Computed values

Ni$_2$Ge [P6$_3$/mmc], Au incorporated on the Ni sublattice (Au$_{\mathrm{Ni}}$) (14-fold site), substitution level 1/24; HSE06; mean density of states in a window of roughly ±0.4 eV centred on E$_F$: 0.377 states/eV per atom
SnTi$_2$ [P6$_3$/mmc], Co incorporated on the Sn sublattice (Co$_{\mathrm{Sn}}$), substitution level 1/12; PBEsol; mean density of states in a window of roughly ±0.4 eV centred on E$_F$: 1.024 states/eV per atom
InCuPd$_2$Sc$_4$ [R$\bar{3}$m]; r2SCAN+SOC; mean density of states in a window of roughly ±0.4 eV centred on E$_F$: 0.661 states/eV per atom
IrZr$_6$Sb$_2$ [P31m], neutral vacancy on the Sb sublattice (V$_{\mathrm{Sb}}$), 27 atoms/cell; MGGAC; mean density of states in a window of roughly ±0.4 eV centred on E$_F$: 0.842 states/eV per atom